CdMgSSe (space group Cm, #8), neutral Cd interstitial, 36-atom cell, from the pure elements
functional: LAK
remark: doubtful: it includes the strain energy of another functional's geometry
defect formation energy: 3.28 eV

RbGaPH (space group P3m1), neutral H vacancy, 36-atom cell, from the pure elements
functional: SevenNet-l3i5 (machine-learned potential)
defect formation energy: 0.24 eV

BaH4O3 (space group Pmc2_1, #26), neutral H vacancy (site 3 of 3), 32-atom cell, from the pure elements
functional: vdW-DF
remark: doubtful: it includes the strain energy of another functional's geometry
defect formation energy: 2.66 eV

CdHg2STe2 (space group C2), neutral Cd vacancy, 24-atom cell, from the pure elements
functional: DFT-HSE06
remark: doubtful: it includes the strain energy of another functional's geometry
defect formation energy: 2.95 eV

CaMg2Rh (space group Pnma, #62), neutral Mg antisite on the Ca site, 32-atom cell, from the pure elements
functional: PET-OMat-S (machine-learned potential)
defect formation energy: 0.38 eV

BeTe2Zn (space group P3m1, #156), neutral Zn antisite on the Te site (next to 1 Be and 3 Zn), 36-atom cell, from the pure elements
functional: DFT-PBEsol
defect formation energy: 3.22 eV

Pd3Te10Zr2 (space group P-1, #2), neutral Pd antisite on the Te site (site 1 of 5), 30-atom cell, from the pure elements
functional: MS-B86bl
remark: doubtful: it includes the strain energy of another functional's geometry
defect formation energy: 0.75 eV

AgAl3Ge2La3 (space group P31m, #157), neutral Ag antisite on the Al site, 27-atom cell, from the pure elements
functional: DFT (LDA)
remark: doubtful: it includes the strain energy of another functional's geometry
defect formation energy: 0.10 eV